DFT results

Calculations on SiH₃(ads) on Si-terminated t-MoSi₂(112) (Mo precoverage = 19.4 nm⁻²) (1.24 nm² cell) with r2SCAN+rVV10//rev-vdW-DF2 (remark: the same calculation in rev-vdW-DF2 missed its lab check on clean surfaces; the surface itself rearranges; an adsorbed state may be short-lived) yield a formation energy relative to SiH₄(g) and H₂(g) of -3.01 eV and an adsorption energy relative to that on the clean surface (positive = destabilized) of -2.16 eV.
Calculations on an O atom (neighbours Ga at 1.82 Å (which has 4 O), Zn at 2.04 Å (5 O), In at 2.10 Å (5 O)) in glassy InGaZnO₄ (defect-free, quenched sample 5) with HSE06 ΔSCF on r2SCAN geometries (remark: not checked against measurements; a learned potential made the glass) yield an O 1s XPS binding energy shift vs. the mean over O atoms in the defect-free film of -0.18 eV.
With HSE, we obtain for Ge on Si's site next to O on N's site in β-Si3N4 (P63/m) (charge 0, spin 1/2, on the N site with 3 Si at a mean 1.73 Å, about Cs symmetry, nucleus: Ge with 3 N at 1.84 to 1.86 Å, part of the defect and with the most spin) (remark: this charge is never the stable one) a nuclear quadrupole coupling constant CQ of ⁷³Ge of 6.53 MHz, an electric field gradient asymmetry parameter of 0.32, a net spin within the atom's Voronoi cell of 0.529 electrons, a l = 0 projected spin population in the atom's PAW sphere of 0.145 electrons, a PAW-sphere p spin population of the atom of 0.191 electrons and a d-projected spin magnetization within the atom's PAW sphere of 0.009 electrons.
With r2SCAN+rVV10, we obtain for hydroxylated monoclinic HfO₂(-111) with terminal and bridging OH coverages of 2.3 and 2.3 per nm², in which 4.6 OH per nm² have been replaced by F (1.31 nm² cell) an Ev of the slab relative to E_vac of -7.36 eV and a CBM of the slab vs. vacuum of -2.48 eV.
With rev-vdW-DF2, we obtain for an ordered monolayer of the phosphonic acid C10H6F17O3P (R-PO(OH)2 → RPO3* + H2, R = 1H,1H,2H,2H-perfluorodecyl) on pristine Cu(111) (2.6 molecules per nm², 1 per cell) (remark: this kind of calculation missed its lab check; such changes were mostly too negative) a work function shift relative to the uncoated surface of 0.86 eV.
Calculations on an O atom (bonded to 2 In and 1 Ga; 3.89 Å from the defect) at an O vacancy holding one H (charge -1; as H on metal; the missing O was bonded to 3 In and 1 Ga; nearest metals Ga at 2.0 Å, In at 2.3 Å, In at 2.3 Å, In at 2.8 Å and Zn at 3.5 Å) in amorphous In-Ga-Zn oxide (In:Ga:Zn = 3:2:1) with r²SCAN (remark: not checked against measurements; a learned potential made the glass; it may ionize in a larger cell; metals trap two of the electrons, and in HSE06 such forms are almost never as stable as charge +1; includes a lasting rearrangement of the glass; without the cell's charged background, about 0.2 eV higher per unit of positive charge; with the core hole its sign may differ) yield an O 1s BE shift (initial state only) vs. mean O BE of the defect-free film of -0.01 eV and an initial-state chemical shift of the O 1s XPS binding energy from the same atom's defect-free value of -0.20 eV.
With GGA-PBEsol, we obtain for antipolar orthorhombic Pbca ZrO₂ (clamped to the polar phase's (111) plane at -2% biaxial strain, in its own lowest orientation) (remark: not checked against measurements) a relative energy with respect to the ferroelectric Pca2_1 film of -17.1 meV per formula unit.
With one-shot HSE06 on r2SCAN+rVV10 orbitals and geometries, we obtain for a free-standing (001)-oriented anatase TiO₂ film (I41/amd, 6 cation layers thick) (2×2 cell, with 1 NH3 taken up on each face per 57 Å² cell) (remark: not checked against measurements) a surface formation energy (mean of both faces, relative to the crystal and free NH3 at 0 K) of 0.77 J m⁻² and an adsorption energy per NH₃ relative to the bare film (negative if favorable) of -1.124 eV.
With r2SCAN+rVV10//rev-vdW-DF2, we obtain for the H-elimination step cyclo[C(CH₂CH₃)CH₂CH₂CHCHCH]* → cyclo[C(CH₂CH₃)CH₂CHCHCHCH]* + H* on an Ru(10-15) slab (remark: not checked against measurements) a reaction energy relative to isolated adsorbed species, without coadsorbate interactions of -0.53 eV.
With r2SCAN+rVV10, we obtain for the etch step (*O)3GeF + HF(g) + H2O(g) → (*O)2GeF2 + *OH + H2O(g) (HF breaking the Ge-O back bond, with H2O as the proton's relay; Ge in place of the reacting Si atom) on single-silanol-terminated (101) surface of α-cristobalite SiO₂ with a hydroxyl density of 4.9 nm⁻² (1.63 nm² cell) (remark: not checked against measurements) an energy change on co-adsorbing the two unreacted molecules (negative means bound) of -1.42 eV, a reaction energy E_rxn (separated reactants to separated products, best of the sites sampled) of -0.35 eV and a final-state energy relative to the separated reactants (products still adsorbed) of -0.63 eV.
Calculations on a 4-atom Ir cluster on Co(0001) (lowest form found, unreacted with the surface) with RPBE (remark: the same calculation in r2SCAN+rVV10 missed its lab check; a larger cell may hold a lower, longer shape; rests on an intact structure that is metastable against reacting with the surface) yield an Eb/n relative to isolated adatoms (positive = attractive) of 0.47 eV, a detachment energy of one atom to an isolated adatom of 0.85 eV, a ΔE per atom relative to bulk metal of 1.08 eV, a cohesive energy per atom of the adsorbed cluster, including its bonding to the surface, vs. free atoms (positive = bound) of 5.45 eV and a splitting energy into 2-atom + 2-atom adsorbed clusters of 1.24 eV.
With PW6B95-D3(BJ)//ωB97X-D3(BJ), we obtain for the gas-phase silylation reaction Rh(CH₂CHCH₂)₃ + Si₂H₆ → Rh(CH₂CHCH₂)₂(SiH₃) + SiH₃CH₂CHCH₂ (remark: not checked against measurements) an activation enthalpy at 298 K relative to the separated reactants on the singlet surface of 36.7 kJ/mol.
With r²SCAN, we obtain for an H atom (neighbours Ga at 1.60 Å (which has 3 O), Zn at 2.22 Å (4 O); nearest O at 2.63 and 2.79 Å) at an O vacancy holding one H (charge +1; as H on metal; the missing O was bonded to 1 Ga and 3 Zn; nearest metals Ga at 1.7 Å, Zn at 2.1 Å, Zn at 2.4 Å, Zn at 2.8 Å and Zn at 3.3 Å) in amorphous indium gallium zinc oxide with an atomic ratio of In:Ga:Zn = 1:3:6 (remark: such values missed their lab check, which had only other elements; a learned potential made the glass) a quadrupolar coupling C_Q(²H) of 0.063 MHz and a quadrupolar asymmetry parameter ηQ of 0.09.
Calculations on an isolated system of one neutral barium atom and one neutral hafnium atom (lowest electronic state found, head-on collision, by centre-of-mass energy) with scalar-relativistic Hartree-Fock (remark: not checked against measurements; lacks spin-orbit coupling, which matters here) yield a classical turning point at 3 eV of 2.293 Å, a classical turning point at 10 eV of 1.935 Å, a classical turning point at 30 eV of 1.623 Å, a classical turning point at 100 eV of 1.294 Å and a classical turning point at 300 eV of 1.015 Å.
Calculations on a substitutional cobalt atom in Ir (Fm-3m) with PBEsol on r2SCAN geometries yield an atomic magnetic moment of cobalt of 0.31 μB.
Calculations on *TaBr₃ → *TaBr₂ + *Br on TaSi₂(10-12) (Si-terminated) with optB88-vdW//rev-vdW-DF2 (remark: the same calculation in rev-vdW-DF2 missed its lab check; the surface itself rearranges) yield an ETS − EIS, with the adsorbed reactant as initial state of 0.31 eV.
Calculations on solid Al2(C8H5F3NO)2(OtBu)4 (C8H5F3NO has SMILES [O-]C(=Cc1ccccn1)C(F)(F)F) (molecular crystal, space group P21/c, 4 formula units per primitive cell) with r2SCAN+rVV10//rev-vdW-DF2 (remark: the same calculation in rev-vdW-DF2 missed its lab check on differences between like compounds) yield an electronic energy change on sublimation (no vibrational terms) of 178.1 kJ/mol and a ΔH_subl at 298 K (est., static energy less 2RT) of 173.1 kJ/mol.
Calculations on the etch reaction Mo(s) + 6 CO(g) → Mo(CO)6(g) of bulk-phase Mo (Im-3m) with RPBE//r2SCAN+rVV10 (remark: only r2SCAN+rVV10 has a lab check's verdict) yield an overall reaction energy, normalized per atom removed of -4.54 eV.
Calculations on a Zn atom (bonded to 4 O; 3.31 Å from the defect) at an O vacancy (charge 0; the missing O was bonded to 1 In and 3 Zn; nearest metals In at 1.9 Å, Zn at 2.0 Å, Zn at 2.5 Å, Zn at 2.6 Å and Zn at 3.3 Å) in a-In-Zn-O (cation ratio In:Zn = 1:2) with HSE06 on r2SCAN geometries (remark: such values missed their lab check; a learned potential made the glass; the structure isn't a minimum in HSE06; includes a lasting rearrangement of the glass) yield a ⁶⁷Zn quadrupolar coupling constant C_Q of -17.0 MHz.
With r2SCAN+rVV10, we obtain for the reaction Ru(EtCp)2 → C14H17Ru* + H* (by C-H scission, on the surface's metal atoms; Ru(EtCp)2 = bis(ethylcyclopentadienyl)ruthenium) at a full inhibitor layer of N,N-dimethylaniline (bound by PhNMe2 → C8H10N* + ½ H2; 2.2 per nm²) on clean TiN(100) (1.78 nm² cell) a partial charge of the reacting Ti atom at the transition state from Bader analysis of 1.88 e, a partial charge of the reacting C atom at the transition state from Bader analysis of -0.39 e and a partial charge of the reacting H atom at the transition state from Bader analysis of -0.21 e.
Calculations on the (0001) double Shockley stacking fault (6,2) in SiC (P6₃mc) (4H polytype, Zhdanov numbers counted towards the Si face, under 2% tensile biaxial strain in the plane) with LDA on r2SCAN geometries yield a potential energy offset for electrons across the fault, cation-face side minus anion-face side of -0.291 eV.
With HSE, we obtain for C_O near the a-SiO₂/a-InGaZnO₄ interface (model 2) (6.6 Å into the amorphous InGaZnO4 from interface 1) (remark: one site in one model; a metastable level; includes a wider rearrangement of the stack; an unsure charge correction; this method missed its lab check) a +3/+2 trap level above the valence band edge of amorphous InGaZnO₄ of 1.61 eV.
With r²SCAN, we obtain for the Σ3 ATGB with boundary planes (771) and (113) and tilt axis [1-10] in cubic rock-salt MgO a radius of the largest interstitial hole, to the nearest nucleus of 2.01 Å.
Calculations on an In atom (in CH3In; bonded to C, and to 2 Si of the surface) of reacted InMe3 (split into CH3In (on Si) and 2 × CH3 (on Si)) on bare Si(100) p(2×2) surface with tilted dimers (coverage 0.85 per nm²) with HSE06 ΔSCF on r2SCAN+rVV10 geometries (remark: its lab check passed, but had no case like this; its calibration, in a metal, may not carry over; other products may be lower) yield an In 3d5/2 core ionization energy (relative to the vacuum level of the surface with no adsorbate, calibrated using one experimental peak) of 449.48 eV.